reaction Ti(CH3)2Cp2* + H* → Ti(CH3)Cp2* + CH4* on Si-terminated TiSi(210) (axes b < c < a) | rev-vdW-DF2 | Ti-C distance in the transition state (breaking bond): 2.48 Å | C-H distance in the transition state (forming bond): 1.51 Å | magnitude of the transition state's imaginary frequency (rigid slab): 1112 cm-1 | net Bader charge on the adsorbate in the transition state: -0.03 e | zero-point correction to the forward barrier: -0.03 eV
cleavage of SiH2Cl2* into SiH2Cl* and Cl* on NiSi(111) with Ni/Si termination and 6.9 preadsorbed Cl per nm², slab cell with a surface area of 1.16 nm² | harmonic transition-state theory on RPBE//rev-vdW-DF2 (remark: the layer rearranges into a higher form than its reference, and a lower one may exist) | log10 of the backward rate constant in s⁻¹ (300 °C, per site at unit coverages): 1.2
Ta(CH3)* → Ta(CH2)* + H* on the N-terminated ε-TaN(10-11) surface | r2SCAN+rVV10//rev-vdW-DF2 (remark: this method puts whole depositions too far uphill) | reaction energy (each species adsorbed separately): -0.57 eV
Si–N bond cleavage in the silicon nitride cluster model Si(NH2)3-N(SiH3)2 by HF with H3PO4 in aqueous solution, extra explicit H2O: 3, etchant: 1 mol/L, preassociated, mechanism: associative | LC-ωPBE-D3(BJ)/SMD//B3LYP-D4 (remark: this method missed its lab check) | Gibbs energy of the eighth transition state relative to the separated reactants (Si-F forms, 25 °C): -53.1 kJ/mol | Gibbs energy of the eighth intermediate relative to the separated reactants (adduct, 25 °C): -142.0 kJ/mol | Gibbs energy of the ninth transition state relative to the separated reactants (H transfer, 25 °C): -91.8 kJ/mol | Gibbs energy of the ninth intermediate relative to the separated reactants (adduct, 25 °C): -95.3 kJ/mol | Gibbs energy of the tenth transition state relative to the separated reactants (Si-N breaks, 25 °C): -71.7 kJ/mol